r2SCAN-D4//ωB97X-D3(BJ) run on gaseous BHMe2, name: dimethylborane (remark: this method's mean absolute error is over its lab check's limit) finished: first vertical ionization energy = 10.83 eV
transition-state theory on ωB97M-V//r2SCAN+rVV10 run on β-Si3N4(0001) with 6.0 OH and 6.0 NH per nm², carrying the product of Mo(CO)6 → Mo(CO)5* + CO, reaction Mo(CO)5* + H2 → Mo(CO)5(H2) (which leaves the surface), 1.50 nm² slab cell, gas phase at 10 Pa (remark: not checked against measurements; the saddle may be that of another motion; the slab has a lower form) finished: Arrhenius activation energy for reaction from the adsorbed state (250 °C) = 0.60 eV, decadic logarithm of the rate coefficient in s⁻¹ for reaction out of the adsorbed state at 250 °C = 7.0, log10 of the backward rate constant (s⁻¹) at 250 °C = 7.6, log10 of the reaction probability at 250 °C = -6.0